SevenNet-l3i5 (machine-learned potential) run on Sc4SSeTe4 [C2/m] (remark: doubtful: it includes the strain energy of another functional's geometry) finished: formation enthalpy = -1.39 eV/atom
DFT (r2SCAN) run on MgMnOS [Cm] (remark: doubtful: it includes the strain energy of another functional's geometry) finished: formation enthalpy = -1.74 eV/atom
PBE+D3(BJ) run on BeZnS2 [P3m1] finished: formation enthalpy = -0.96 eV/atom
BLYP run on SnGe3Te4 [Cm] (remark: doubtful: it includes the strain energy of another functional's geometry) finished: formation enthalpy = -0.01 eV/atom
SevenNet-l3i5 (machine-learned potential) run on Ge3Si3N8 [R-3m] finished: formation enthalpy = -0.50 eV/atom
SevenNet-l3i5 (machine-learned potential) run on Pb3Sn5 [C222] finished: formation enthalpy = 0.05 eV/atom
DFT-PBEsol run on InGaAsSb [Pmm2] finished: formation enthalpy = -0.14 eV/atom
DFT (r2SCAN) run on CaCo2O4 [Pnma] finished: formation enthalpy = -1.94 eV/atom
SevenNet-l3i5 (machine-learned potential) run on ScGaO3 [R32] finished: formation enthalpy = -2.63 eV/atom
rSCAN run on tin monoxide (SnO) [Fm-3m] (remark: doubtful: it includes the strain energy of another functional's geometry) finished: formation enthalpy = -0.79 eV/atom; vs experimental value: SnO (tetragonal, P4/nmm): formation enthalpy = -280.71 kJ/mol (298 K)
PET-OMat-S (machine-learned potential) run on NaSb [P63/mmc], starting from the wurtzite structure finished: formation enthalpy = 0.31 eV/atom; vs experimental value: NaSb (P21/c): formation enthalpy = -66.2 kJ/mol, or -0.343 eV/atom
DFT-PBE run on yttrium niobate (YNbO4) [P-4m2] finished: formation enthalpy = -2.95 eV/atom